We ran ωB97M-V//ωB97X-D3(BJ) on the gas-phase ion-pair formation e⁻ + AlMeF2 → AlF2⁻ + CH3⁺ + e⁻ (remark: not checked against measurements) and found that its Eth (thermochemical, 0 K) is 11.38 eV. We ran r²SCAN-D4//ωB97X-D3(BJ) on the gas-phase electron-impact dissociative ionization BiH + e⁻ → Bi⁺ + H + 2e⁻ (remark: not checked against measurements; an atom's spin-orbit lowering may be too small) and found that its Eth (thermochemical, 0 K) is 9.70 eV. We ran CCSD(T)//ωB97X-D3(BJ) on the dissociative (e,2e) reaction of gas-phase SiFClBr leading to neutral SiFBr and the Cl⁺ ion (remark: not checked against measurements) and found that its Eth (thermochemical, 0 K) is 15.62 eV. When the gas-phase dissociative electron attachment e⁻ + In(OMe) → In + OCH3⁻ is calculated with r²SCAN-D4//ωB97X-D3(BJ) (remark: not checked against measurements), the Eth (thermochemical, 0 K) is 1.89 eV. We ran PBE0-D3(BJ)//ωB97X-D3(BJ) on the gas-phase dissociative electron attachment e⁻ + SnMe2Br → SnMe2⁻ + Br (remark: not checked against measurements) and found that its Eth (thermochemical, 0 K) is 1.78 eV. When the gas-phase ion-pair formation e⁻ + SiH3(hfac) → SiH3⁺ + hfac⁻ + e⁻ (hfac: hexafluoroacetylacetonato) is calculated with r²SCAN-D4//ωB97X-D3(BJ) (remark: not checked against measurements), the Eth (thermochemical, 0 K) is 8.18 eV. We ran r²SCAN-D4//ωB97X-D3(BJ) on the gas-phase dissociative ionization e⁻ + HfH(NMe2) → HfH + NMe2⁺ + 2 e⁻ (remark: not checked against measurements; the spin-orbit correction may lower a closed shell slightly too much; a ground state's spin is unsure; the ion is taken intact, though it has a lower isomer) and found that its Eth (thermochemical, 0 K) is 12.62 eV. When the O-loss channel forming SeO2⁻ in DEA to gaseous SeO3 is calculated with r²SCAN-D4//ωB97X-D3(BJ) (remark: not checked against measurements), the Eth (thermochemical, 0 K) is 0.30 eV.